Simulation summary

* CrICl₂ in C2/m, #12: rev-vdW-DF2 D_calc 3.97 g/cm3, decomposition energy ΔEd (compound minus competing phases) 8 meV per atom
* Sc₃MgCd₄ in Im-3m, #229: r2SCAN meta-GGA D_calc 5.87 g/cm3, decomposition energy ΔEd (compound minus competing phases) 11 meV per atom, cohesive energy of the solid 2.55 eV atom⁻¹, DOS at EF 0.55 per eV per atom
* Ba₂GeSb₂ in P2₁/c, #14: r2SCAN+rVV10 D_calc 5.41 g/cm3, decomposition energy ΔEd (compound minus competing phases) -4 meV per atom, cohesive energy of the solid 3.80 eV atom⁻¹
* GdRuO₄ in C2/c, #15: r2SCAN+rVV10 D_calc 7.34 g/cm3, decomposition energy ΔEd (compound minus competing phases) 50 meV per atom, cohesive energy of the solid 5.98 eV atom⁻¹
* Zr₂As₃Se in P4mm, #99: GGA-PBEsol D_calc 7.12 g/cm3, decomposition energy ΔEd (compound minus competing phases) 27 meV per atom, DOS at EF 0.22 per eV per atom
* NbReSi in Ima2, #46: r2SCAN meta-GGA D_calc 11.36 g/cm3, decomposition energy ΔEd (compound minus competing phases) -74 meV per atom, cohesive energy of the solid 6.79 eV atom⁻¹, DOS at EF 0.43 per eV per atom
* rhombohedral bismuth(III) telluride: rev-vdW-DF2 D_calc 7.62 g/cm3, decomposition energy ΔEd (compound minus competing phases) -23 meV per atom; vs observed: density = 7.86 g/cm³ (trigonal)
* YMoO₃ in R-3, #148: r2SCAN+U D_calc 5.80 g/cm3, decomposition energy ΔEd (compound minus competing phases) 78 meV per atom
* Nb₄CuSi in P4/mcc, #124: r2SCAN+rVV10 D_calc 7.99 g/cm3, decomposition energy ΔEd (compound minus competing phases) 52 meV per atom, cohesive energy of the solid 6.29 eV atom⁻¹, DOS at EF 0.84 per eV per atom
* NaCu₄S₄ in P-3m1, #164: r2SCAN meta-GGA D_calc 4.46 g/cm3, decomposition energy ΔEd (compound minus competing phases) 8 meV per atom, cohesive energy of the solid 3.64 eV atom⁻¹, DOS at EF 0.24 per eV per atom
* SrCaAl4 in F-43m: r2SCAN meta-GGA D_calc 2.92 g/cm3, decomposition energy ΔEd (compound minus competing phases) 18 meV per atom, cohesive energy of the solid 3.35 eV atom⁻¹, DOS at EF 0.44 per eV per atom
* Ba₂GaHP₄O₁₄ in P-1, #2: r2SCAN+rVV10 D_calc 4.22 g/cm3, decomposition energy ΔEd (compound minus competing phases) -17 meV per atom, cohesive energy of the solid 5.55 eV atom⁻¹
* RbCu4S3 in P4/mmm: r2SCAN meta-GGA D_calc 5.04 g/cm3, decomposition energy ΔEd (compound minus competing phases) 10 meV per atom, cohesive energy of the solid 3.67 eV atom⁻¹, DOS at EF 0.46 per eV per atom; vs observed: density = 4.975 g/cm³ (tetragonal, X-ray density)
* Rh2InSi in Pmmn: r2SCAN+rVV10 D_calc 8.90 g/cm3, decomposition energy ΔEd (compound minus competing phases) 24 meV per atom, cohesive energy of the solid 5.45 eV atom⁻¹, DOS at EF 0.29 per eV per atom
* ZnNi8Co3(PO4)8 in P1: r2SCAN+U D_calc 4.33 g/cm3, decomposition energy ΔEd (compound minus competing phases) 2 meV per atom
* Na4TeO5 in P-1: r2SCAN+rVV10 D_calc 4.20 g/cm3, decomposition energy ΔEd (compound minus competing phases) -88 meV per atom, cohesive energy of the solid 3.88 eV atom⁻¹
* sulvanite-type copper tantalum telluride: r2SCAN+rVV10 D_calc 7.12 g/cm3, decomposition energy ΔEd (compound minus competing phases) -70 meV per atom, cohesive energy of the solid 4.14 eV atom⁻¹
* monocalcium aluminate (CaAl₂O₄) in P2₁/m, #11: r2SCAN meta-GGA D_calc 3.64 g/cm3, decomposition energy ΔEd (compound minus competing phases) -13 meV per atom, cohesive energy of the solid 6.27 eV atom⁻¹; vs observed: CaAl2O4 (monoclinic, P21/c): density = 2.98 g/cm³ (298 K)
* CuGeAsSe in Pca2₁, #29: r2SCAN meta-GGA D_calc 5.54 g/cm3, decomposition energy ΔEd (compound minus competing phases) 7 meV per atom, cohesive energy of the solid 3.47 eV atom⁻¹
* TiGe₅₃ in F-43m, #216: r2SCAN meta-GGA D_calc 5.22 g/cm3, decomposition energy ΔEd (compound minus competing phases) 52 meV per atom, cohesive energy of the solid 3.87 eV atom⁻¹
* NaCl-type lanthanum monosulfide, spin-restricted: r2SCAN+rVV10 D_calc 5.63 g/cm3, cohesive energy of the solid 6.12 eV atom⁻¹, DOS at EF 0.574 per eV per atom; vs observed: LaS (Fm-3m): density = 5.75 g/cm³ (293 K), cohesive energy = 281 kcal/mol (298 K)
* Pr₄ZnSi₃ in Pmm2, #25: r2SCAN meta-GGA D_calc 5.84 g/cm3, decomposition energy ΔEd (compound minus competing phases) 13 meV per atom, DOS at EF 0.50 per eV per atom
* MnFeSi in P3m1, #156: r2SCAN meta-GGA D_calc 7.22 g/cm3, decomposition energy ΔEd (compound minus competing phases) 135 meV per atom, cohesive energy of the solid 4.40 eV atom⁻¹, DOS at EF 0.32 per eV per atom
* Cu₁₆Hg₆InGe₈SbS₃₂ in Cm, #8, spin-restricted: r2SCANh D_calc 5.25 g/cm3
* RbSc₃S₄ in P6₃/mmc, #194: r2SCAN meta-GGA D_calc 3.48 g/cm3, decomposition energy ΔEd (compound minus competing phases) 12 meV per atom, cohesive energy of the solid 5.13 eV atom⁻¹, DOS at EF 0.45 per eV per atom
* Ni₇UO₂(BO₄)₂(BO₃)₂ in Pnnm, #58: r2SCAN+U D_calc 5.89 g/cm3, decomposition energy ΔEd (compound minus competing phases) -9 meV per atom
* MnP2O7 in P63/m: r2SCAN+U D_calc 3.10 g/cm3, decomposition energy ΔEd (compound minus competing phases) 9 meV per atom
* CaTa4O11 in P6322: r2SCAN meta-GGA D_calc 7.58 g/cm3, decomposition energy ΔEd (compound minus competing phases) -13 meV per atom, cohesive energy of the solid 7.29 eV atom⁻¹; vs observed: density = 7.58 g/cm³ (directly measured density)
* BiTiNbO₆ in Pna2₁, #33: r2SCAN+U D_calc 6.66 g/cm3, decomposition energy ΔEd (compound minus competing phases) 12 meV per atom
* BaSrLaBiO₆ in P-1, #2: r2SCAN+rVV10 D_calc 6.80 g/cm3, decomposition energy ΔEd (compound minus competing phases) 11 meV per atom, cohesive energy of the solid 5.46 eV atom⁻¹
* ordered In₀.₅Al₀.₅N in Pmc2₁, #26: r2SCAN meta-GGA D_calc 5.53 g/cm3, cohesive energy of the solid 4.72 eV atom⁻¹
* B2 YRh: r2SCAN meta-GGA D_calc 7.98 g/cm3, decomposition energy ΔEd (compound minus competing phases) -81 meV per atom, cohesive energy of the solid 5.65 eV atom⁻¹, DOS at EF 0.43 per eV per atom